| Crystal | Symmetry | System | Theory | Calculated energy gap [eV] |
|---|---|---|---|---|
| Al2PBi | I-42d | +1.5% uniaxial strain along [001] | DSH | 1.56 |
| anti-K2NiF4-type Ca4Bi2O | - | - | PBE0 | 2.14 |
| ScCuSTe | C2/m | - | optB88-vdW | 0.20 |
| LiHg2AlSe4 | I-4 | +3% biaxial strain in the (110) plane, other dimensions held | DFT-HSE06 | 1.57 |